Computed values

Ag2PtNi (No. 156)
functional: PBE
mean density of states in a window of roughly ±0.2 eV centred on E_F: 0.992 states/eV per atom
mean Fermi velocity ⟨v_F⟩: 3.148 10⁵ m/s
spin polarisation in the vicinity of the Fermi level: -59.77 %
highest spin magnetic moment among all atomic sites: 0.695 Bohr magnetons
Drude plasma energy ħω_p averaged over directions: 5.475 eV
intraband plasma frequency ω_p (E ∥ ab): 5.879 eV

CdSnP2 (No. 156), uniaxial strain ∥ [11-20]: +0.5%
functional: PBE
mean density of states in a window of roughly ±0.2 eV centred on E_F: 0.133 states/eV per atom
strain energy per atom: 0.129 meV atom⁻¹
uniaxial stress σ (positive in tension): 0.293 GPa

IrCu3 (Cmmm), at 4 GPa
functional: r²SCAN
mean density of states in a window of roughly ±0.2 eV centred on E_F: 0.524 states/eV per atom
mean Fermi velocity ⟨v_F⟩: 5.432 10⁵ m/s

RuPtNi2Si4 (No. 6), uniaxial strain ∥ [100]: -1.5%
functional: PBE
mean density of states in a window of roughly ±0.2 eV centred on E_F: 0.404 states/eV per atom
strain energy per atom: 1.493 meV atom⁻¹
uniaxial stress σ (positive in tension): -1.621 GPa